First-principles data

Cu3CoTi4 (I4mm), neutral titanium-on-copper antisite defect (next to 4 Co, 4 Cu and 6 Ti), 32-atom cell, from the pure elements by DFT (r2SCAN) -> defect formation enthalpy ΔH_f 0.85 eV
Al4Nb2Y (I4/mmm), neutral niobium-on-aluminum antisite defect, 28-atom cell, from the pure elements by DFT (r2SCAN) -> defect formation enthalpy ΔH_f 1.57 eV
Hf2Ti2N3 (P-1), neutral Ti interstitial, 35-atom cell by DFT-PBEsol -> density of states within about 0.4 eV of the Fermi energy 0.432 states/eV per atom
W2Nb(100) slab (Cmmm), 9.5 Å film by HISS -> computed band gap 0.00 eV
barium cobaltate(100) slab (Cmcm), 5.7 Å film by hybrid DFT (HSE06) -> net spin moment 0.60 Bohr magnetons per atom
TiVO4 (Pmma), (001) surface, 9.4 Å film by DFT-PBEsol -> net spin moment 0.16 Bohr magnetons per atom
Ga5NAs4(100) slab (Imm2), 5.8 Å film by DFT (LDA) -> computed band gap 0.44 eV
Ti5Mg (P-6m2) by DFT (r2SCAN) -> volume 18.0 A^3/atom
Cu2UP2O10 (C2/m), neutral oxygen vacancy (site 1 of 4), 30-atom cell by DFT (r2SCAN) -> total magnetic moment per cell 0.000 μB, largest local spin magnetic moment μ_spin 0.693 μB
Cr2Mo (P6_3/mmc) by r2SCAN+rVV10 -> density of states within about 0.4 eV of the Fermi energy 1.240 states/eV per atom
GaAl3N4 (Cc), O substituting for N (site 4 of 4), 1 in 16 by hybrid DFT (HSE06) (remark: doubtful: it includes the strain energy of another functional's geometry) -> substitutional energy -0.27 eV
Ir3Cr (P6_3/mmc), neutral chromium vacancy, 24-atom cell by PBEsol+DMFT -> maximum dynamically screened moment of a d shell in the paramagnetic state 0.360 μB, maximum equal-time d-shell moment 2.072 μB
Mg2Cd2SeTe3 (Pmm2), Sb substituting for Te (site 1 of 2), 1 in 12 by hybrid DFT (HSE06) -> computed largest energy gap near the Fermi level 1.727 eV, computed HOMO-LUMO energy gap ΔE_HL 0.000 eV
Cd3SSe2(010) slab (Cc), 12.7 Å film by DFT (r2SCAN) -> computed band gap 1.64 eV
Ag3Y2Ba(110) slab (P4/mmm), 7.9 Å film by PET-OMat-S (machine-learned potential) -> surface energy σ 0.58 J/m^2
PbHfSr2O6(010) slab (P2_1/c), 8.8 Å film by vdW-DF-C09 -> computed direct gap E_g,dir 1.697 eV
Sn9La2Mg (P4/mmm), neutral tin vacancy (site 3 of 4), 24-atom cell by DFT-PBEsol -> density of states within about 0.4 eV of the Fermi energy 0.575 states/eV per atom
MoZrSe3Te (P3m1), selenium-site phosphorus (site 3 of 3), 1 in 12 by hybrid DFT (HSE06) -> density of states within about 0.4 eV of the Fermi energy 0.229 states/eV per atom
MgPt5As (P4/mmm), Ag substituting for Mg, 1 in 4 by OFR2 -> substitutional energy 2.89 eV
CeSb (Fm-3m) by DFT (LDA) -> computed band gap 0.00 eV [experiment: band gap 0 eV (a metal, no gap)]
Ga2Co2Sr(100) slab (P4/nmm), 10.4 Å film by DFT-PBEsol -> density of states within about 0.2 eV of the Fermi energy 0.746 states/eV per atom, spin polarization P close to the Fermi level -27.87 %, largest local spin magnetic moment μ_spin 1.115 μB
NiZrGe half-Heusler(110) slab, 4.1 Å film by HSEsol+SOC -> electron affinity (EA) 3.45 eV
IrLaMgGe2(100) slab (I-4m2), 10.4 Å film by BEEF-vdW -> density of states within about 0.2 eV of the Fermi energy 0.582 states/eV per atom
SnAgAu6 (P-6m2), neutral interstitial hydrogen, 24-atom cell by DFT (r2SCAN) -> density of states within about 0.4 eV of the Fermi energy 0.267 states/eV per atom
GaPd7Ca2P3 (I-4m2), neutral palladium-on-phosphorus antisite defect (4-fold site), 26-atom cell, from the pure elements by MACE-MPA-0 (machine-learned potential) -> defect formation enthalpy ΔH_f 2.31 eV
Ti2NbIn (Cmcm) by PET-OMat-S (machine-learned potential) -> lowest optical phonon frequency at Γ (imaginary shown as negative) 83.24 cm-1
fergusonite gadolinium orthotantalate (C2/c), tantalum-site lithium, 1 in 4 by HISS (remark: doubtful) -> computed largest energy gap near the Fermi level 3.487 eV
Hf5Ti2C3N4 (R3m), Zr substituting for Hf (site 5 of 5), 6.67% Zr by hybrid DFT (HSE06) -> density of states within about 0.4 eV of the Fermi energy 0.204 states/eV per atom
Ir3Si (I4/mcm) by r2SCAN+rVV10 -> density of states within about 0.4 eV of the Fermi energy 0.540 states/eV per atom
lautite (CuAsS), sulfur-site chlorine, 1 in 8 by HSE12 -> density of states within about 0.4 eV of the Fermi energy 0.117 states/eV per atom
Au4Pd4Ba3 (I-42m), neutral interstitial nitrogen, 33-atom cell by DFT-PBEsol -> maximum atomic displacement in the host lattice 0.360 angstrom
ZrAuIn (P63/mmc), (11-20) surface, 9.6 Å film by DFT (r2SCAN) -> density of states within about 0.2 eV of the Fermi energy 0.538 states/eV per atom